We ran OFR2 on L12 CrPd₃ [Pm-3m] and found that its volume is 14 Å3/atom.
When Cs1 K1 S1 Sb2 Se3 [P1] (ε_biax = -2.25% in the (001) plane) is calculated with DFT-LDA, the volume is 32 Å3/atom.
When F6 Fe1 Li1 [R-3] (at the lattice parameters of LiOsF₆) is calculated with HSE06 hybrid DFT, the mean nearest-neighbour distance is 1.789 Å and the mean bond length between the Fe site and its 6 nearest neighbours is 1.742 Å.
We ran mBEEF on B8 baria and found that its volume is 21 Å3/atom.
When As1 Ca3 Na3 Sb2 [P-62m] is calculated with DD-r²SCANH, the calculated bandgap is 2.2 eV.
We ran r2SCAN meta-GGA on Hf1 La2 O5 [C2/c] and found that its lowest optical phonon frequency at Γ (imaginary shown as negative) is 85.84 1/cm, its ⟨ε∞⟩ is 4.311 and its isotropically averaged refractive index n(λ → ∞) is 2.076.
We ran r²SCAN+D3(BJ) on As2 O7 Sc2 Sr1 [R32] and found that its calculated lowest direct band-gap energy E_dir is 4.713 eV.
When Cu2 Ga1 O4 Sc1 [P-3m1] is calculated with DFT (PBEsol), the single-crystal elastic constant C33 is 440.7 GPa, the single-crystal elastic constant C44 is 22.89 GPa, the νH is 0.353, the longitudinal wave speed cL in a polycrystal is 6.401 km/s, the shear sound speed (polycrystalline) is 3.052 km/s and the Debye temperature from elastic constants is 449.1 K.
We ran PET-MAD-S 1.6 (machine-learned potential) on Bi1 F1 Te1 [P6₃mc] (ε_biax = -1% in the (0001) plane) and found that its volume is 28 Å3/atom.
We ran r2SCAN meta-GGA on Al1 Bi1 O6 Zn2 [R3] (remark: doubtful) and found that its reciprocal of the direction-averaged inverse hole effective mass is 2.314 m₀.
We ran HSE06 hybrid DFT on orthorhombic caesium lead bromide [Pnma] (-2.4% uniaxial deformation along [100]) and found that its calculated bandgap is 3.7 eV.
When diyttrium triselenide [C2/m] is calculated with EV93 (remark: doubtful), the electron band mass is 0.44 m₀.
We ran Stillinger-Weber (force field) on Cd2Zn2SeTe3 [Pmm2] and found that its lowest optical phonon frequency at Γ (imaginary shown as negative) is 55.82 1/cm.
We ran optB88-vdW on Nb3In [P4/mmm] (remark: doubtful) and found that its average vF is 3.010 10⁵ m/s.
We ran SG4 on Ba2 Bi1 O6 Ta1 [R-3] and found that its ⟨ε∞⟩ is 5.663, its isotropically averaged refractive index n(λ → ∞) is 2.380 and its birefringence Δn (ne − no) is -0.023.
We ran PET-OMat-S (machine-learned potential) on Au1 Cu1 Lu2 [Fm-3m] (at the lattice parameters of Y₂CuAu) and found that its lowest optical phonon frequency at Γ (imaginary shown as negative) is 47.37 1/cm.